Calculated properties

compound; symmetry; case; method; remark; result; experiment
Nb2TaVGe4Sb4; I4mm; -; r2SCAN meta-GGA; -; "lattice constant a 5.250 Å; lattice constant c 16.28 Å; density 8.847 g/cm³; mean distance to the nearest neighbour 2.729 Å"; -
H6 Mg2 Ru1; Fm3̄m; -2% uniaxial strain along [111]; r2SCAN meta-GGA; doubtful; hole mass (harmonic mean over directions) 7.312 m_e; -
C₂₇H₂₂N₂O; P1̄; at 1 GPa; r2SCAN+D3(BJ); -; mean electron mass 2.34 m_e; -
MnCu3Al2; P4/mmm; -; GGA-PBEsol; "not the ground state; without LO-TO splitting"; top optical phonon 304 cm-1; -
α-CF4; C2/c; +1.5% biaxial strain in the (001) plane; GW (G0W0@r2SCAN); -; calculated smallest direct gap 14.65 eV; -
Ti3MoAl2; P-3m1; -; r2SCAN+rVV10; doubtful: it includes the strain energy of another functional's geometry; energy of formation -0.4 eV/atom; -
Ca1 Sn2 Te3; P3̄m1; -; PET-OMat-S (machine-learned potential); -; "elastic constant C44 35.20 GPa; Poisson's ratio (Hill average) 0.256; longitudinal speed of sound in a polycrystal 3.541 km/s; transverse speed of sound in a polycrystal 2.028 km/s; elastic Debye temperature 208.7 K"; -
Cd1 Cs2 Ge1 Te4; I4̄2m; -; HSE06 hybrid DFT; -; calculated band gap 1.6 eV; -
CdSiP2; I-42d; +1.5% biaxial strain in the (001) plane; TASK; -; calculated smallest direct gap 1.976 eV; unstrained CdSiP2 (I-42d): smallest direct gap = 2.65 eV (298 K)
Hg6ZnCd5Se4Te8; Fmm2; +2.4% shear strain between [100] and [010]; GGA-PBEsol; -; "energy relative to the unstrained cell 0.460 meV/atom; shear stress 0.203 GPa"; -
Ni1 S3 Sr1; P6₃/mmc; -; r2SCAN meta-GGA; -; volume 20 Å³/atom; -
C1 Hf2 N4; P3̄m1; +2% biaxial strain in the (0001) plane; DFT-LDA; doubtful; hole mass (harmonic mean over directions) 1.158 m_e; -